| formula | symmetry | case | theory | result |
|---|---|---|---|---|
| CdMgZn2Se4 | P-42m | neutral Cd(Zn), 32-atom supercell | HSE06@PBE | calculated largest eigenvalue gap in the neighborhood of the Fermi level 2.088 eV; calculated energy separation between the highest filled and lowest empty states 2.088 eV |
| InGaS2 | R3m | - | LDA | directionally averaged hole effective mass (harmonic mean) 0.255 m_0 |
| Zr4CN (010) | Cmmm | 7.7 Å slab | PBEsol | electron work function 3.25 eV |
| Ga2NP (11-20) | P3m1 | 5.3 Å slab | PW91 | valence band maximum below the vacuum level 5.44 eV |
| Hf4CN (100) | Cmmm | 3.8 Å slab | PBE | density of states within about 0.2 eV of the Fermi energy 0.966 states/eV per atom |
| HgZn5Te6 | Cm | - | PBEsol | conduction-band effective mass 0.07 m_0 |
| Sn8Sb4BrCl3 | R-3m | - | PBE | calculated energy band gap 0.00 eV |
| SrCaPb2Ti4O12 | I4/mmm | - | PBEsol+U | calculated energy band gap 2.21 eV |
| ZrIrNi2Si4 | Pm | - | PET-OMat-S (machine-learned potential) | bulk modulus B 152 GPa |
| monoclinic ZrO2 | P21/c | neutral V(O) (3-fold site), Zr-rich limit, 24-atom supercell | PBEsol | E_form 0.96 eV |
| ZnSnPAs | Cc | - | LDA+U | calculated energy band gap 0.21 eV |
| In2GaAl2P5 | Cm | Sb substituting for P (site 3 of 5), 1 in 15 | r2SCAN | ΔE_sub 0.77 eV |